Computed values

Formula & Space group & Case & Functional & Remark & Result \\
\hline
gaseous IrCp(CO)(N2) & - & name: carbonyl(cyclopentadienyl)(dinitrogen)iridium & binary-encounter-Bethe (BEB) theory on Hartree-Fock orbitals with an ωB97M-V threshold & not checked against measurements; Hartree-Fock's electronic state may differ from DFT's & electron-impact ionization rate coefficient (Maxwellian electrons, kT = 2 eV) 1e-15 m³/s; electron-impact ionization rate coefficient (Maxwellian electrons, kT = 3 eV) 6e-15 m³/s; electron-impact ionization rate coefficient (Maxwellian electrons, kT = 5 eV) 3.1e-14 m³/s; electron-impact ionization rate coefficient (Maxwellian electrons, kT = 10 eV) 1.5e-13 m³/s \\
amorphous In-Ga oxide (In:Ga = 1:1) & - & Ga atom (neighbours O at 1.82, 1.84, 1.86 and 2.19 Å; nearest metal Ga at 2.90 Å; 2.09 Å from the defect) at an O vacancy (charge +1; the missing O was bonded to 3 Ga; nearest metals Ga at 1.9 Å, Ga at 2.1 Å, Ga at 2.3 Å, Ga at 3.3 Å and In at 3.4 Å) & DFT-r2SCAN & a learned potential made the glass; the structure isn't a minimum in HSE06; it may ionize in a larger cell; this form is never the stable one in HSE06 & net s spin on the atom (in its PAW sphere) 0.015 electrons; net p spin on the atom (in its PAW sphere) 0.018 electrons; net d spin on the atom (in its PAW sphere) 0.005 electrons \\
an isolated pair of neutral Ga and Lu atoms & - & lowest electronic state found & scalar-relativistic r2SCAN & - & energy of the next electron configuration found above the lowest (1.2 Å apart) 0.47 eV; energy of the next electron configuration found above the lowest (1.3 Å apart) 0.35 eV; energy of the next electron configuration found above the lowest (1.4 Å apart) 0.18 eV; energy of the next electron configuration found above the lowest (1.5 Å apart) 0.01 eV; energy of the next electron configuration found above the lowest (1.6 Å apart) 0.23 eV; energy of the next electron configuration found above the lowest (1.8 Å apart) 0.23 eV \\
adsorbate-free Rh(111) & - & surface Rh atom (bonded to 9 Rh, and to 2 C of the adsorbate; 0.2 Å above the adsorbate-free surface's top heavy atom) beside intact adsorbed dicobalt hexacarbonyl tert-butylacetylene, at a coverage of 1.01/nm² & RPBE ΔSCF on r2SCAN+rVV10 geometries & its lab check passed, but had no case like this; at best metastable, as a reacted form is lower & core-level Rh 3d5/2 binding energy (from the Fermi level, calibrated to one measured line) 307.14 eV; core-level Rh 3d5/2 binding-energy shift (relative to the substrate's own line) -0.08 eV \\
C on the N site at the 180° domain boundary on the (21-30) plane in wurtzite AlN & - & charge state -1, one defect per 82 Å² of an IDB* kinked every 2½ cells, wall step displacing the kinks, +2% biaxial strain perpendicular to the polarization & LDA on r2SCAN+rVV10 geometries & not checked against measurements & barrier for the same area of wall without the defect 0.779 eV \\
the gas-phase reaction Te(NEtMe)2 → Te(NHMe)(NEtMe) + C2H4 & - & - & r2SCAN-D4//PBE0-D3(BJ) & not checked against measurements & reaction enthalpy at 298 K 84.2 kJ/mol \\
amorphous In-Ga-Zn-O (In:Ga:Zn = 2:3:1) & - & O atom (bonded to 2 In and 1 Zn; 3.56 Å from the defect) at interstitial H (charge -1; as H on metal; nearest metals In at 1.8 Å, Ga at 1.8 Å, Zn at 2.8 Å, Ga at 3.0 Å and In at 3.1 Å) & DFT-r2SCAN & such values missed their lab check; a learned potential made the glass; usually not the lowest form at this charge & quadrupole coupling C_Q of ¹⁷O 3.18 MHz; field-gradient asymmetry η 0.52 \\
the aqueous reaction CH3C(O)OOH + SiH(OH)(AsH2)(SiH3) → CH3COOH + Si(OH)2(AsH2)(SiH3) & - & undissociated molecules at 1 mol/L in pure water, no explicit solvent & LC-ωPBE-D3(BJ)/SMD//B3LYP-D4 & checked against only a few measurements & Gibbs energy of reaction at 25 °C -441.0 kJ/mol \\
surface reaction H2O(ads) + O(ads) → 2 OH(ads) on Ni/Si-terminated NiSi(111) & - & - & r2SCAN+rVV10//rev-vdW-DF2 & the same calculation in rev-vdW-DF2 missed its lab check; a lower minimum lies just before the saddle; the top lies below the separated reactants or products & activation barrier from the separately adsorbed reactants -0.23 eV \\
alpha-alumina & R-3c, no. 167 & interstitial Ni, charge 0, atom: O with 4 Al at 1.82 to 2.08 Å and 1 Ni at 1.83 Å, 1.8 Å from the defect & HSE06 ΔSCF on r2SCAN geometries & such values missed their lab check & core-level O 1s binding-energy shift (relative to the perfect crystal) 0.03 eV \\
polar Pca2₁ phase of Hf0.5Zr0.5O2 with 12.5 cat.% La and compensating vacancies on 3.12% of O sites & - & unstressed, one Hf14Zr14La4O62 SQS, uniform polarization inversion, SA-type oxygen displacement across the cation planes, Pbcm structure on the path & DFT (LDA) & the same calculation in r2SCAN+rVV10 missed its lab check; includes an atom's hop to another site; real films switch at far lower fields & intrinsic coercive field from the path's steepest slope (forward) 16.2 MV/cm; intrinsic coercive field from the path's steepest slope (backward) 31.6 MV/cm \\
reaction CH2CH* → CH2* + CH* on Si/Ti-terminated C54-TiSi2(131) (axes a < b < c) & - & - & harmonic transition-state theory on RPBE//rev-vdW-DF2 & - & log10 of the forward rate constant in s⁻¹ (200 °C) 0.0; log10 of the forward rate constant in s⁻¹ (300 °C) 2.3; log10 of the forward rate constant in s⁻¹ (400 °C) 3.9; log10 of the backward rate constant in s⁻¹ (300 °C, per site at unit coverages) 1.9 \\